| Crystal | Case | Method | Remark | ¹⁷O C_Q [MHz] |
|---|---|---|---|---|
| amorphous InGaZnO4 with a low mass density of 4.75 g cm⁻³ | O atom (bonded to 2 Ga and 1 Zn at 1.83 to 1.92 Å), pristine structure from quench run 5 | LAK on r2SCAN geometries | such values missed their lab check; a learned potential made the glass | 5.05 |
| amorphous Ga-Zn-O with Ga:Zn = 1:2 | O atom (bonded to 1 Ga and 3 Zn; 3.01 Å from the defect) at interstitial H (charge -1; as a hydroxyl; nearest metals Zn at 2.5 Å, Zn at 2.7 Å, Zn at 2.8 Å, Ga at 2.9 Å and Ga at 3.0 Å) | LAK on r2SCAN geometries | such values missed their lab check; a learned potential made the glass; it may ionize in a larger cell; metals trap two of the electrons, and in HSE06 such forms are almost never as stable as charge +1 | -1.55 |
| amorphous In-Ga-Zn-O (In:Ga:Zn = 10:1:1) | O atom (bonded to 4 In; 3.75 Å from the defect) at an O vacancy (charge 0; the missing O was bonded to 2 In and 1 Ga; nearest metals In at 1.7 Å, In at 1.8 Å, Ga at 2.2 Å, In at 3.6 Å and Zn at 3.8 Å) | HSE06 on r2SCAN geometries | such values missed their lab check; a learned potential made the glass; it may ionize in a larger cell | -2.41 |
| amorphous In-Zn-O with In:Zn = 1:1 | O atom (bonded to 3 In and 1 Zn; 3.28 Å from the defect) at an O vacancy (charge +2; the missing O was bonded to 3 In and 1 Zn; nearest metals In at 2.1 Å, Zn at 2.5 Å, In at 2.6 Å, In at 2.6 Å and In at 3.5 Å) | LAK on r2SCAN geometries | such values missed their lab check; a learned potential made the glass; includes a lasting rearrangement of the glass | 2.62 |